| compound | symmetry | method | result |
|---|---|---|---|
| YNiIn | C2/m | r2SCAN meta-GGA | ρ_calc 7.015 g/cm^3; ⟨d_NN⟩ 2.628 angstrom; lattice parameter along the a axis 11.71 angstrom; unit-cell parameter b 4.296 angstrom; lattice parameter c 5.026 angstrom; β (conventional cell) 100.7 degrees |
| strontium telluride (Sr₂Te₃) | P1̄ | HSE06 hybrid DFT | ρ_calc 4.906 g/cm^3; ⟨d_NN⟩ 3.149 angstrom; lattice parameter along the a axis 4.999 angstrom; unit-cell parameter b 5.884 angstrom; lattice parameter c 6.824 angstrom; average distance from the Te site to its first coordination shell 3.038 angstrom |
| thallium manganese fluoride (TlMnF₆) | R3̄ | GGA-PBEsol | ρ_calc 5.159 g/cm^3; ⟨d_NN⟩ 1.888 angstrom; lattice parameter along the a axis 5.385 angstrom; lattice parameter c 14.35 angstrom; mean Mn-site bond distance (CN = 6) 1.825 angstrom |
| CdSnSTe | P2₁/m | GGA-PBEsol | ρ_calc 6.452 g/cm^3; ⟨d_NN⟩ 2.827 angstrom; lattice parameter along the a axis 7.131 angstrom; unit-cell parameter b 4.162 angstrom; lattice parameter c 7.202 angstrom; β (conventional cell) 109.8 degrees |